Simulation summary

rev-vdW-DF2 gives the elementary step Cu(CH3NC(CH3)NCH2)(ads) → Cu(ads) + CH3NC(CH3)NCH2(ads) on the Cu(111) surface a d(Cu–N) at the transition state for the bond being cleaved of 2.57 angstrom, a magnitude of the TS imaginary frequency with the slab atoms held fixed of 61 cm-1, a net atomic Bader charges summed over the adsorbate in the transition state of -0.62 e and a ZPE(TS) − ZPE(reactant state) of 0.00 eV.